Simulation summary

Nd<sub>3</sub>IrO<sub>7</sub> [Pm] by HSE06 (remark: 4f levels left out) -> calculated E<sub>g</sub> 1.37 eV
BaRh<sub>2</sub>(SeO<sub>3</sub>)<sub>4</sub> [P2/c] by r²SCAN -> calculated E<sub>g</sub> 1.91 eV
KAg<sub>3</sub>VSe<sub>4</sub> [P-43m] by HSE06 -> calculated E<sub>g</sub> 1.31 eV
C<sub>13</sub>H<sub>11</sub>BF<sub>2</sub>N<sub>2</sub>O [P-1] by HSE06 -> calculated E<sub>g</sub> 3.39 eV